DFT results

Rb<sub>2</sub>Cu<sub>2</sub>ZrS<sub>4</sub> (010) surface in C2/m, No. 12, 5.7 Å thick layer / r2SCAN+rVV10 / electron affinity (EA): 2.4 eV
LaScNiS<sub>3</sub> in P2<sub>1</sub>/m, No. 11, neutral V<sub>S</sub> center (6-fold site), 24-atom simulation cell / HSE / theoretical occupied-unoccupied gap: 0.000 eV